{"compound": "LiSbCrO4", "space_group": "P4322", "method": "r2SCAN meta-GGA", "largest spin moment on one atom [μB]": 3.660}